{"compound": "ZnCd2CaSe4", "space_group": "#160", "system": "at 1 gigapascals", "method": "GW (G0W0 from r2SCAN)", "calculated band gap Eg [eV]": 1.97}
{"compound": "SnGe6C", "space_group": "#6", "method": "SOGGA11", "calculated band gap Eg [eV]": 0.00}
{"compound": "AuGeP", "space_group": "#160", "method": "PBEsol+SOC", "calculated band gap Eg [eV]": 0.48}
{"compound": "InAu", "space_group": "#194", "observed": "InAu (phase not stated): band gap = 0 eV (a metal, no gap)", "method": "HSEsol+SOC", "calculated band gap Eg [eV]": 0.00}
{"compound": "In2Ga3BP6", "space_group": "Pmm2", "method": "vdW-DF2", "calculated band gap Eg [eV]": 0.39}
{"compound": "Au2BaP4", "space_group": "#70", "system": "under biaxial strain of -1% in the (010) plane", "method": "GW (G0W0 from PBE)", "remark": "doubtful: the k-points may have missed a band edge, or a crossing of bands", "calculated band gap Eg [eV]": 0.64}
{"compound": "Al8CuTiW2", "space_group": "#149", "method": "HSE06", "calculated band gap Eg [eV]": 0.00}
{"compound": "LiBSe2", "space_group": "#122", "method": "LDA", "calculated band gap Eg [eV]": 1.71}
{"compound": "TaGe2", "space_group": "P6222", "system": "at 5 GPa", "observed": "TaGe2 (C40, P6222) at ambient pressure: band gap = 0 eV (a metal, no gap)", "method": "HSE12s", "calculated band gap Eg [eV]": 0.00}
{"compound": "ordered Cd0.25Zn0.75Se0.75Te0.25", "space_group": "#8", "method": "evGW@r2SCAN", "calculated band gap Eg [eV]": 1.81}
{"compound": "RuIr", "space_group": "Pmma", "method": "r2SCAN+rVV10", "calculated band gap Eg [eV]": 0.00}
{"compound": "Zn2YCaGe2", "space_group": "#164", "method": "LDA", "calculated band gap Eg [eV]": 0.00}
{"compound": "AlCuNi", "space_group": "#74", "system": "same cell size and shape as TiCuAl", "method": "optB86b-vdW", "calculated band gap Eg [eV]": 0.00}
{"compound": "RuRb4O4", "space_group": "#12", "method": "HSE06", "calculated band gap Eg [eV]": 1.95}
{"compound": "Sn3S2I2", "space_group": "#12", "method": "rev-vdW-DF2", "calculated band gap Eg [eV]": 0.70}
{"compound": "RuLa2KO6", "space_group": "#12", "method": "HSEsol", "remark": "not the ground state", "calculated band gap Eg [eV]": 2.44}
{"compound": "GaAs (gallium monoarsenide)", "space_group": "#194", "system": "same cell size and shape as AlAs", "observed": "unstrained GaAs (phase not stated): band gap = 1.4 eV (cesiated surface)", "method": "HSE06", "calculated band gap Eg [eV]": 0.00}
{"compound": "Al4Cu2Ir", "space_group": "#65", "method": "HSE06", "calculated band gap Eg [eV]": 0.00}
{"compound": "Hf2Ba3O7", "space_group": "#139", "system": "under biaxial strain of -1.5% in the (100) plane", "method": "B3PW91", "calculated band gap Eg [eV]": 5.43}
{"compound": "ordered Sc0.5Al0.5N", "space_group": "#129", "system": "at 1.5 gigapascals", "method": "HSE06", "calculated band gap Eg [eV]": 1.28}
{"compound": "BaCa2S3", "space_group": "Immm", "method": "DD-RSH-CAM", "calculated band gap Eg [eV]": 3.50}
{"compound": "BiYNa2O4", "space_group": "#10", "system": "at 7.5 gigapascals", "method": "rev-vdW-DF2", "calculated band gap Eg [eV]": 2.37}
{"compound": "ordered TiSi0.5Ge0.5", "space_group": "#65", "method": "HSE06", "calculated band gap Eg [eV]": 0.00}
{"compound": "InGa2AsSb2", "space_group": "#44", "system": "under uniaxial strain of +1.5% in the [001] direction", "method": "r²SCAN", "calculated band gap Eg [eV]": 0.00}